Task: estimate the r2SCAN+rVV10 result for half-Heusler LiMgBi.
Answer: theoretical density 5.18 g/cm3, energy relative to competing phases -78 meV/atom and cohesive energy 2.52 eV per atom

Q: What does r2SCAN+rVV10 give for RbBiSe2 (No. 166)?
A: The theoretical density is 5.94 g/cm3, the energy relative to competing phases is -43 meV/atom and the cohesive energy is 3.10 eV per atom.

Task: estimate the r2SCAN result for Au5In (No. 182).
Answer: theoretical density 16.85 g/cm3, energy relative to competing phases -2 meV/atom, cohesive energy 3.35 eV per atom and density of states at the Fermi level 0.28 per eV per atom

Task: estimate the r2SCAN result for Cs3RbAl4Cl16 (No. 81).
Answer: theoretical density 2.41 g/cm3, energy relative to competing phases 21 meV/atom and cohesive energy 3.64 eV per atom

Task: estimate the r2SCAN result for TiV2GeB4 (No. 187).
Answer: theoretical density 5.67 g/cm3, cohesive energy 6.12 eV per atom and density of states at the Fermi level 0.46 per eV per atom

Q: What does r2SCAN+U+rVV10 give for molysite (iron trichloride) (No. 148)?
A: The theoretical density is 2.92 g/cm3 and the energy relative to competing phases is -102 meV/atom.
As measured, it has a density of 2.898 g/cm³ (298 K).

Task: estimate the r2SCAN+rVV10 result for cinnabar mercury(II) telluride.
Answer: theoretical density 8.84 g/cm3, energy relative to competing phases 9 meV/atom and cohesive energy 1.78 eV per atom
Experiment gives HgTe (F-43m) a cohesive energy of 1.65 eV per atom. Experiment gives HgTe (coloradoite, F-43m) a density of 8.07 g/cm³ (natural mineral).

Q: What does r2SCAN give for ZrCoNiGa (No. 216)?
A: The theoretical density is 8.22 g/cm3, the cohesive energy is 4.98 eV per atom and the density of states at the Fermi level is 0.176 per eV per atom.